First-principles data

With DFT-LDA, we obtain for an ultrathin sheet of Cr<sub>2</sub>Si<sub>2</sub>Te<sub>5</sub>S (remark: doubtful: it includes the strain energy of another functional's geometry) a mixing enthalpy ΔH<sub>mix</sub> with respect to CrSiTe<sub>3</sub> and CrSiS<sub>3</sub> in the same 2D structure of 16.27 meV/atom.